DFT results

At the r²SCAN level, Ba$_2$ZnGa$_4$Al$_3$ (P$\bar{4}$m2) shows an rms electron speed at E$_F$ of 0.69 ×10⁶ m/s, an Allen–Dynes logarithmically averaged phonon energy of 14 meV, a ħω̄_2 of 18 meV, an Eliashberg function moment 2∫ω α²F(ω) dω of 120 meV², a phonon energy at which the cumulative electron-phonon coupling λ(ω) reaches half its total of 14 meV and an energy of the highest-frequency phonon mode of 35 meV. At the r²SCAN level, BaMg$_2$ (P6$_3$/mmc) shows an rms electron speed at E$_F$ of 0.41 ×10⁶ m/s, an Allen–Dynes logarithmically averaged phonon energy of 9.9 meV, a ħω̄_2 of 13 meV, an Eliashberg function moment 2∫ω α²F(ω) dω of 73 meV², a phonon energy at which the cumulative electron-phonon coupling λ(ω) reaches half its total of 8.1 meV and an energy of the highest-frequency phonon mode of 27 meV. According to r²SCAN, NiGe$_2$ (nickel digermanide) (Cmce) has an rms electron speed at E$_F$ of 0.67 ×10⁶ m/s, an Allen–Dynes logarithmically averaged phonon energy of 16 meV, a ħω̄_2 of 18 meV, an Eliashberg function moment 2∫ω α²F(ω) dω of 130 meV², a phonon energy at which the cumulative electron-phonon coupling λ(ω) reaches half its total of 16 meV and an energy of the highest-frequency phonon mode of 32 meV. According to r²SCAN, As3Se2 (R-3m) has an rms electron speed at E$_F$ of 0.48 ×10⁶ m/s, an Allen–Dynes logarithmically averaged phonon energy of 9.2 meV, a ħω̄_2 of 13 meV, an Eliashberg function moment 2∫ω α²F(ω) dω of 87 meV², a phonon energy at which the cumulative electron-phonon coupling λ(ω) reaches half its total of 10 meV and an energy of the highest-frequency phonon mode of 36 meV. According to r²SCAN, BaNiZn$_2$ (Cmcm) has an rms electron speed at E$_F$ of 0.51 ×10⁶ m/s, an Allen–Dynes logarithmically averaged phonon energy of 11 meV, a ħω̄_2 of 13 meV, an Eliashberg function moment 2∫ω α²F(ω) dω of 75 meV², a phonon energy at which the cumulative electron-phonon coupling λ(ω) reaches half its total of 11 meV and an energy of the highest-frequency phonon mode of 28 meV. According to r²SCAN, Ho$_2$AlSi$_2$ (Immm) has an rms electron speed at E$_F$ of 0.53 ×10⁶ m/s, an Allen–Dynes logarithmically averaged phonon energy of 21 meV, a ħω̄_2 of 27 meV, an Eliashberg function moment 2∫ω α²F(ω) dω of 270 meV², a phonon energy at which the cumulative electron-phonon coupling λ(ω) reaches half its total of 23 meV and an energy of the highest-frequency phonon mode of 50 meV. At the r²SCAN level, Ti$_4$C$_3$ (C2/m) shows an rms electron speed at E$_F$ of 0.36 ×10⁶ m/s, an Allen–Dynes logarithmically averaged phonon energy of 41 meV, a ħω̄_2 of 49 meV, an Eliashberg function moment 2∫ω α²F(ω) dω of 800 meV², a phonon energy at which the cumulative electron-phonon coupling λ(ω) reaches half its total of 37 meV and an energy of the highest-frequency phonon mode of 85 meV. According to r²SCAN, Zr$_3$AlC (Cmcm) has an rms electron speed at E$_F$ of 0.39 ×10⁶ m/s, an Allen–Dynes logarithmically averaged phonon energy of 21 meV, a ħω̄_2 of 28 meV, an Eliashberg function moment 2∫ω α²F(ω) dω of 330 meV², a phonon energy at which the cumulative electron-phonon coupling λ(ω) reaches half its total of 20 meV and an energy of the highest-frequency phonon mode of 68 meV.